When Cu at the Cd position (Cu<sub>Cd</sub>) (site 4 of 4) in ZnCd<sub>4</sub>S<sub>4</sub>Te (R3m) (site fraction 1/16) is calculated with r²SCAN, the ΔE<sub>sub</sub> is 1.40 eV.
When ordered Ag<sub>3</sub>In<sub>0.5</sub>Al<sub>0.5</sub> (P4/mmm) is calculated with r2SCAN+rVV10+SOC, the electronic density of states near the Fermi level (within about 0.4 eV) is 0.294 states/eV per atom.
When neutral antisite In on the La sublattice (In<sub>La</sub>) (next to 3 Ge and 4 In) in InLa<sub>2</sub>Ge (Amm2) (28-atom supercell) is calculated with HSE12s, the electronic density of states near the Fermi level (within about 0.4 eV) is 0.645 states/eV per atom.
When Cr at the Si position (Cr<sub>Si</sub>) in Ni<sub>2</sub>SiO<sub>4</sub> (Fd-3m) (site fraction 1/4) is calculated with GGA-PBEsol (remark: doubtful), the total magnetization of the cell is 14 Bohr magnetons and the largest on-site spin moment is 1.535 Bohr magnetons.
We ran r²SCAN on a neutral Fe monovacancy (V<sub>Fe</sub>) (next to 2 Fe and 10 Pd) in Pd<sub>5</sub>Fe<sub>3</sub> (Cmmm) (32-atom supercell) and found that its electronic density of states near the Fermi level (within about 0.4 eV) is 0.677 states/eV per atom, its near-E<sub>F</sub> spin polarization is -59.24 %, its total magnetization of the cell is 43.37 Bohr magnetons and its largest on-site spin moment is 3.493 Bohr magnetons.
When SnTa<sub>8</sub> (I4/mmm) is calculated with GGA-PBEsol, the formation energy is -0.01 eV per atom.
When In substituting for Hf in monoclinic HfO2 (P21/c) (1 in 8) is calculated with r²SCAN, the unit-cell edge length a is 5.173 Å, the lattice parameter b is 5.177 Å, the cell parameter along the c axis is 5.306 Å, the mean dopant-site bond length (CN = 7) is 2.223 Å and the atomic volume change ΔΩ/Ω<sub>0</sub> is 1.234 %.
When Ag<sub>3</sub>Sr<sub>2</sub>BaO<sub>6</sub> (C2/m) is calculated with SevenNet-l3i5 (machine-learned potential), the V/N is 16.2 A^3/atom.
We ran PET-MAD-S 1.6 (machine-learned potential) on PtSr<sub>2</sub>H<sub>6</sub> (Cmce) and found that its V/N is 12.1 A^3/atom.
We ran r2SCAN+rVV10 on LaY3Lu2N6 (C2) and found that its orientationally averaged effective hole mass (harmonic average) is 0.403 m_0.
When the (10-11) surface of CaMg3 (P63/mmc) (3.9 Å film) is calculated with HSE06 (remark: doubtful: it includes the strain energy of another functional's geometry), the surface energy is 0.66 J/m2.
We ran SevenNet-0 (machine-learned potential) on a neutral He interstitial (He<sub>i</sub>) in Ni<sub>2</sub>Nb<sub>2</sub>GeSi (P4mm) (24-atom host supercell, chemical potentials taken from the elemental phases) and found that its defect formation energy is -0.03 eV.
When CuFeO(100) surface (P4/nmm) (slab thickness = 11.3 Å) is calculated with HSE06 (remark: not the ground state; doubtful: it includes the strain energy of another functional's geometry), the surface energy is 0.97 J/m2.
When Si2Te2I (P-1) is calculated with HSE06+D3(BJ), the calculated maximum gap around the Fermi energy is 1.807 eV and the calculated HOMO-LUMO gap is 1.807 eV.
We ran HISS on IrBaSO (P2<sub>1</sub>/m) (remark: doubtful: it includes the strain energy of another functional's geometry) and found that its mixing energy relative to BaIrO<sub>2</sub> and BaIrS<sub>2</sub> in the Cmcm structure is 68.73 meV per atom.
We ran HSE06 on a neutral In vacancy (site 3 of 6) in In2AsSb (Pm) (24-atom cell, from the pure elements) (remark: doubtful: it includes the strain energy of another functional's geometry) and found that its defect formation energy is 3.02 eV.
When FeCo(110) surface (Pm-3m) (slab thickness = 4.0 Å) is calculated with LDA, the E<sub>vac</sub> − E<sub>F</sub> is 5.19 eV.
When LaSe2 (P21/c) is calculated with HSE06, the V/N is 26.0 A^3/atom.
When neutral antisite Sb on the Zr sublattice (Sb<sub>Zr</sub>) (5-fold site) in Zr<sub>5</sub>Sb<sub>3</sub> (P6<sub>3</sub>/mcm) (supercell of 48 atoms, under antimony-rich conditions) is calculated with MACE-MPA-0 (machine-learned potential), the defect formation energy is -0.49 eV.
When AlMn<sub>3</sub>Cr<sub>2</sub>(110) surface (P4/mmm) (slab thickness = 5.9 Å) is calculated with r²SCAN (remark: doubtful), the electronic density of states near the Fermi level (within about 0.2 eV) is 0.453 states/eV per atom, the near-E<sub>F</sub> spin polarization is 8.19 % and the largest on-site spin moment is 3.685 Bohr magnetons.
We ran GGA-PBEsol on Mg3Au2InGe3 (Cm) (remark: doubtful: the cell and its end members may not have kept one structure) and found that its mixing energy relative to Mg<sub>3</sub>Au<sub>2</sub>Ge<sub>4</sub> and Mg<sub>3</sub>Au<sub>2</sub>In<sub>4</sub> in the C2/m structure is 1.608 meV per atom.
We ran GGA-PBEsol on In at the Al position (In<sub>Al</sub>) in BiAlMg<sub>2</sub>O<sub>6</sub> (R3) (site fraction 1/4) and found that its calculated maximum gap around the Fermi energy is 2.703 eV and its calculated HOMO-LUMO gap is 1.461 eV.
When Ru2Cl5I (Amm2) is calculated with r2SCAN+D3(BJ), the unit-cell edge length a is 5.671 Å, the lattice parameter b is 10.69 Å and the cell parameter along the c axis is 6.471 Å.
We ran LDA on ZrSb (Cmcm) (remark: doubtful: it includes the strain energy of another functional's geometry) and found that its formation energy is -0.77 eV per atom.
We ran SevenNet-0 (machine-learned potential) on a neutral As monovacancy (V<sub>As</sub>) (site 2 of 2) in Al<sub>2</sub>Ga<sub>2</sub>PAs<sub>3</sub> (Pmm2) (32-atom host supercell, chemical potentials taken from the elemental phases) and found that its defect formation energy is 2.98 eV.
When Cu<sub>3</sub>Ag<sub>5</sub>(11-20) surface (R3m) (slab thickness = 7.0 Å) is calculated with EAM (force field), the surface energy is 1.05 J/m2.
When a freestanding sheet of CoBr<sub>2</sub> (P-3m1) (layer count 1) is calculated with HSE12, the largest on-site spin moment is 2.687 Bohr magnetons.
We ran v2-sregTM on Y2PdAg (Fm-3m) and found that its electronic density of states near the Fermi level (within about 0.4 eV) is 0.732 states/eV per atom.
We ran LDA on Al<sub>2</sub>YLa (Fm-3m) and found that its electronic density of states near the Fermi level (within about 0.4 eV) is 0.478 states/eV per atom.
We ran r²SCAN on Ag substituting for Pt (site 3 of 5) in Pt12Ni3Cu (P4/mmm) (8.33% Ag) (remark: doubtful) and found that its total magnetization of the cell is 4.901 Bohr magnetons.
We ran PET-OMat-S (machine-learned potential) on RhNaSe<sub>2</sub> (R3m) and found that its formation energy is -0.68 eV per atom.
We ran LDA on a neutral H interstitial in SrCa3Zn8 (P3m1) (36-atom cell) and found that its electronic density of states near the Fermi level (within about 0.4 eV) is 0.454 states/eV per atom.